P4S3Se3 in Cm, #8 was studied in r²SCAN (remark: doubtful), where its mean density of states in a window of roughly ±0.2 eV centred on EF equals 0.072 states/eV per atom.

GeIrNiSi in Pm, #6 (under biaxial strain of -0.75% in the (001) plane) was studied in GGA-PBE, where its mean density of states in a window of roughly ±0.2 eV centred on EF equals 0.374 states/eV per atom, its strain energy equals 1.418 meV per atom and its mean in-plane stress σ∥ (positive = tensile) equals -2.146 GPa.

ClGa2Sb in P-6m2, #187 (at a pressure of 1 GPa) was studied in rev-vdW-DF2, where its mean density of states in a window of roughly ±0.2 eV centred on EF equals 0.275 states/eV per atom.

Within GGA-PBE, NbO4W in Cmmm, #65 (under biaxial strain of +2% in the (001) plane) is found to have a mean density of states in a window of roughly ±0.2 eV centred on EF of 0.514 states/eV per atom, a strain energy of 14.81 meV per atom and a mean in-plane stress σ∥ (positive = tensile) of 10.01 GPa.

Within GGA-PBEsol, Fe2PtNi in Pmmm is found to have a mean density of states in a window of roughly ±0.2 eV centred on EF of 0.636 states/eV per atom, a mean carrier speed at the Fermi energy of 3.977 10⁵ m/s, a degree of spin polarisation around EF of -40.91 % and a maximum atom-resolved spin moment of 2.671 μ_B.

Within GGA-PBEsol, WTiSiGe in Pmm2 is found to have a mean density of states in a window of roughly ±0.2 eV centred on EF of 0.418 states/eV per atom.

C3NbTa2 in Immm, #71 ([100]–[010] shear strain: +1.8%) was studied in r²SCAN, where its mean density of states in a window of roughly ±0.2 eV centred on EF equals 0.304 states/eV per atom.

Within GGA-PBEsol, BaP2Pd2 in I4/mmm, #139 (I4/mmm before relaxation) is found to have a mean density of states in a window of roughly ±0.2 eV centred on EF of 0.397 states/eV per atom, a Voigt–Reuss–Hill shear modulus of 51.79 GPa, a VRH-averaged elastic modulus E of 134.2 GPa, a structural energy difference relative to the P4/mmm form of 38.04 meV per atom, a Poisson's ratio (Voigt–Reuss–Hill average) of 0.295 and a longitudinal acoustic velocity (polycrystalline average) of 4.885 km/s.

Within WC, rock salt hafnium nitride in Fm-3m, #225 (under biaxial strain of +1.2% in the (001) plane) is found to have a mean density of states in a window of roughly ±0.2 eV centred on EF of 0.303 states/eV per atom and a mean carrier speed at the Fermi energy of 10.86 10⁵ m/s.

GeSiTi in Fdd2, #43 (at a pressure of 4.5 GPa) was studied in LDA, where its mean density of states in a window of roughly ±0.2 eV centred on EF equals 0.363 states/eV per atom.

Within GGA-PBE, CoFe2Mn in C2/m, #12 (-2.4% [100] uniaxial strain) is found to have a mean density of states in a window of roughly ±0.2 eV centred on EF of 1.006 states/eV per atom, a degree of spin polarisation around EF of 31.53 %, a maximum atom-resolved spin moment of 2.388 μ_B, a strain energy of 5.577 meV per atom and a uniaxial tensile stress (negative in compression) of -6.686 GPa.

Bi2Cu2InPd2Sn in P3m1, #156 was studied in WC, where its mean density of states in a window of roughly ±0.2 eV centred on EF equals 0.362 states/eV per atom.

Within GGA-PBEsol, CGeSi2 in Cm, #8 ([010]–[001] shear strain: +2.4%) is found to have a mean density of states in a window of roughly ±0.2 eV centred on EF of 0.135 states/eV per atom, a strain energy of 1.976 meV per atom and a tangential stress of 1.736 GPa.

Within LDA, titanium nitride is found to have a mean density of states in a window of roughly ±0.2 eV centred on EF of 0.392 states/eV per atom, a mean carrier speed at the Fermi energy of 7.416 10⁵ m/s, a Voigt–Reuss–Hill shear modulus of 215.6 GPa, a VRH-averaged elastic modulus E of 528.6 GPa, a single-crystal elastic constant C11 of 697.6 GPa and a single-crystal elastic constant C12 of 133.2 GPa. Experiment gives TiN (Fm-3m) a shear modulus of 176.2 GPa, a Young's modulus of 440 GPa, a C11 of 631 GPa (cubic) and a C12 of 171 GPa (cubic).

Within LDA, copper(II) chloride in P4/mmm, #123 (remark: doubtful) is found to have a mean density of states in a window of roughly ±0.2 eV centred on EF of 0.567 states/eV per atom.

Within revTPSS, Ta3NbC4 in Cmmm (-3% uniaxial strain along [010], other dimensions held) is found to have a mean density of states in a window of roughly ±0.2 eV centred on EF of 0.321 states/eV per atom.